HBr adsorbed on Al/Sc-terminated Al3Sc(111) precovered with 8.6 Br per nm², 1.16 nm² cell by rev-vdW-DF2 → Br-H bond length of the adsorbed species 1.44 Å